non-crystalline In-Zn oxide of metal composition In:Zn = 1:2, Zn atom (bonded to 4 O; 3.04 Å from the defect) at an O vacancy holding two H (charge 0; as two H on metals; the missing O was bonded to 1 In and 3 Zn; nearest metals Zn at 1.8 Å, In at 1.8 Å, Zn at 2.2 Å, Zn at 2.7 Å and In at 3.2 Å); HSE06 on r2SCAN geometries (remark: such values missed their lab check; a learned potential made the glass); ⁶⁷Zn NQCC (C_Q) 23.6 MHz
amorphous In-Zn oxide (In:Zn = 1:5), Zn atom (bonded to 5 O; to 4 O without the defect; 2.70 Å from the defect) at interstitial H (charge -1; as a hydroxyl; nearest metals Zn at 2.4 Å, Zn at 2.4 Å, Zn at 2.7 Å, Zn at 2.7 Å and Zn at 3.0 Å); HSE06 on r2SCAN geometries (remark: such values missed their lab check; a learned potential made the glass; it may ionize in a larger cell; metals trap two of the electrons, and in HSE06 such forms are almost never as stable as charge +1; includes a lasting rearrangement of the glass; the sign means little, as η is near 1); ⁶⁷Zn NQCC (C_Q) 20.8 MHz